Calculated properties

## Pt-Cu compound Pt2Cu [I4/mmm], (001) face, 5.6 Å film
HSE12 results
work function φ: 6.0 eV

## Hf-Au-Cu compound Hf2Au3Cu [P4mm], (110) face, 4.9 Å film
optB88-vdW results
work function φ: 4.7 eV

## Ni4ZnAl3 [P4/mmm], (110) surface, 8.1 Å film
r²SCAN results
work function φ: 4.9 eV

## Ti-Au-Zn compound TiAuZn2 [Fm-3m], (110) face, 6.6 Å film
GGA-PBEsol results
work function φ: 4.5 eV